We ran r²SCAN on a (111)-oriented surface of WRh intermetallic in #51 and found that its work function is 4.8 eV. When a (10-14)-oriented surface of yttrium platinum selenide (Y2PtSe) in #166 is calculated with r²SCAN+rVV10, the work function is 3.4 eV. We ran r²SCAN+rVV10 on the (11-2) surface of Ag2Te2Se in R-3m and found that its work function is 4.8 eV. We ran r²SCAN on a (010)-oriented surface of FeCo6Ga5 intermetallic in #65 and found that its work function is 4.8 eV. When a (001)-oriented surface of hafnium titanium germanide (HfTi2Ge) in #63 is calculated with GGA-PBEsol, the work function is 3.9 eV. We ran r²SCAN on ε-NiIn(0001) (non-spin-polarized) and found that its work function is 4.2 eV. When the (210) surface of A15 Ta3Au in Pm-3n is calculated with r²SCAN+rVV10, the work function is 4.5 eV. We ran r²SCAN on the (001) surface of MnP-type PdGe in Pnma and found that its work function is 4.6 eV.